Compound, Symmetry, System, Functional, Result
Sc₄SbS₂, No. 12, -, r²SCAN+rVV10, crystal density 4.00 g/cm^3; signed distance to the hull of all other phases (positive above) 182 meV per atom; cohesive energy 5.13 eV atom⁻¹; N(E_F) 0.53 per eV per atom
Ca₃AgZn, No. 11, -, DFT (r2SCAN), net spin moment 0.0 Bohr magnetons per atom
Sr3Cu2Sn7, Cmmm, -, "Meep, on r²SCAN", wire-grid extinction ratio (ER) at λ = 193 nm 9.5 dB; wire grid polarizer transmission (193 nm) 25 %
GeSb₃Se₆, No. 146, (0001) surface plane, r²SCAN+rVV10, specific surface energy 0.2 J/m2
SbO(AsO4), P212121, -, hybrid DFT (HSE06), theoretical minimum vertical gap between the valence and conduction bands 3.95 eV; theoretical band gap with SOC 3.95 eV; crystal density 4.57 g/cm^3; signed distance to the hull of all other phases (positive above) -96 meV per atom
Sc₂O, No. 141, -, DFT (r2SCAN), bandwidth of hyperbolic dispersion 0.00 eV; CIELAB chroma C*_ab 5; L* 74; CIELAB a* -3; colour coordinate b* 3; minimum ħω_p over polarizations 2.32 eV
Al4B6O15, R3, -, DFT (r2SCAN), compression modulus 113 GPa
Ca₂BiScO₆, No. 14, -, DFT (r2SCAN), "max. principal κ_L (300 K, BTE, r2SCAN) 4.59 W m⁻¹ K⁻¹"
Zn₂Ge₂AsP₃, No. 5, -, DFT (r2SCAN), formation energy -0.3 eV atom⁻¹
Y₂SeS₂, No. 71, -, r²SCAN's bands fitted to HSE06's (with spin-orbit coupling), SOC-included HSE06 gap of the input bands 2.57 eV
Bi₂In₂Te₅, No. 164, -, r²SCAN+rVV10, formation energy -0.3 eV atom⁻¹
Ca3Zr2O7, Cmcm, -, r²SCAN+rVV10, cell volume per atom 14 Å³ per atom
HgBeTe₂, No. 122, -, phonons at Γ and the response to a field (r²SCAN+rVV10), static relative permittivity supplied to AMSET 14.6; effective energy of the polar optical phonons 13 meV
Cu₂SiO₃, No. 36, "temperature: 300, mass of: Si, mass: 72.6", "Boltzmann equation in r²SCAN, with Si's mass set to 72.6", "Tr(κ_ph)/3 at room temperature from the phonon Boltzmann equation at the r2SCAN level, with one atomic species assigned a different mass 3.47 W m⁻¹ K⁻¹; largest principal value of the r2SCAN BTE lattice thermal conductivity tensor at room temperature with the mass of one element artificially altered 4.72 W m⁻¹ K⁻¹; lattice thermal conductivity along the least conductive direction at room temperature (BTE, r2SCAN, one element's atomic mass modified) 2.69 W m⁻¹ K⁻¹; κ_lat anisotropy ratio (max/min) at room temperature from the r2SCAN phonon BTE with mass substitution on a single element 1.76; isotopically pure average lattice thermal conductivity at room temperature (r2SCAN, BTE, one element's mass changed) 3.48 W m⁻¹ K⁻¹; mean relative phonon linewidth at room temperature (BTE, r2SCAN, one element's mass changed) 2.84 %"
8H-ZnS, -, "temperature: 300, grain: 20, mass of: S, mass: 79.0", "Boltzmann equation in the hybrid HSE06, with S's mass set to 79", "κ_C/(κ_P + κ_C) at room temperature (phonon BTE, HSE06, mass substitution on one element) 2.19 %; Γ_4ph/Γ_total of heat-carrying modes (300 K, BTE, HSE06, modified mass for one element) 13.7 %; phonon mean free path at 50% cumulative lattice thermal conductivity at room temperature (BTE, HSE06, one element's mass changed) 93.3 nm; HSE06 phonon BTE thermal conductivity in the a direction at room temperature with a modified mass for one atomic species 20.93 W m⁻¹ K⁻¹; HSE06 phonon thermal conductivity in the b direction at room temperature from Boltzmann transport theory with one element's mass artificially altered 20.93 W m⁻¹ K⁻¹; c-axis κ_L at room temperature (HSE06, phonon BTE, one element's mass modified) 15.88 W m⁻¹ K⁻¹"
LiIr, No. 187, -, DFT (r2SCAN), formation energy -0.3 eV atom⁻¹
MgFe₆Ge₆, No. 191, (0001) surface plane, DFT (r2SCAN), work function 5.1 eV
TaRu₅, No. 189, -, DFT (r2SCAN), lowest plasma frequency ω_p along any direction 4.81 eV; max. eigenvalue of the ω_p tensor 5.16 eV; unscreened plasma frequency along a 4.81 eV; plasma energy along the b direction 4.81 eV; plasma energy along the c direction 5.16 eV; rms electron velocity at the Fermi level 3.52 10⁵ m/s
Sc₄NS₃, No. 65, -, DFT (r2SCAN), crystal density 3.73 g/cm^3; signed distance to the hull of all other phases (positive above) 71 meV per atom; cohesive energy 5.79 eV atom⁻¹; N(E_F) 0.37 per eV per atom
LiZnInF₆, No. 150, -, DFT (r2SCAN), compression modulus 71 GPa
Zn2GeS4, I-4, temperature: 300, DFT (r2SCAN), phonon thermal conductivity along the c axis at room temperature from r2SCAN Boltzmann transport calculations 10.38 W m⁻¹ K⁻¹
La₃GaO, No. 221, -, DFT (r2SCAN), theoretical band gap E_g 0.0 eV
Ta₃Al₂C, No. 213, -, DFT (r2SCAN), crystal density 11.50 g/cm^3; signed distance to the hull of all other phases (positive above) -3 meV per atom; cohesive energy 6.97 eV atom⁻¹; N(E_F) 0.28 per eV per atom
Rb2Te2, P-62m, -, DFT (r2SCAN), cell volume per atom 48 Å³ per atom